Simulation summary

[PBEsol+D3(BJ)] rhombohedral Bi2Se3, 2D sheet, N = 3 layers: valence band maximum below the vacuum level = 5.35 eV